Calculated properties

Formula & Space group & System & Functional & Electron affinity [eV] & experiment \\
\hline
(11-20) 2H-copper gallium oxide surface & - & 7.4 Å thick & PBE+D3(BJ) & 4.08 & - \\
(100) monoclinic zinc metasilicate surface & C2/m & 11.8 Å thick & HSE06@PBE & 4.47 & - \\
(010) monoclinic InAl$_2$AsBi$_2$ surface & Cm & 6.7 Å thick & PBEsol & 4.42 & - \\
(10-10) wurtzite aluminum arsenide surface & P6$_3$mc & 13.9 Å thick & rev-vdW-DF2 & 3.96 & AlAs (zincblende, F-43m): electron affinity = 3.5 eV (298 K) \\